Simulation summary

vanadium(II) oxide (Pmmn), (101) surface by DFT-r2SCAN → specific surface energy 1.40 J/m²
Rb2Na2Sn2Sb2BrCl (R3m), (11-20) surface by r²SCAN+rVV10 → ionization energy 3.77 eV